SiO₂ on strained Si₀.₅Ge₀.₅(001), lattice-matched in-plane to Si, Si dangling bond (backed by two Si and one Ge, a model of the Pb1 centre) with added H near the interface, 1.0 Å from interface 1 on the Si₀.₅Ge₀.₅ side
functional: DFT-r2SCAN
remark: one site in one model; shallow levels aren't counted; a lower structure may be missing
stable charge across the gap of Si0.5Ge0.5: 0.00 e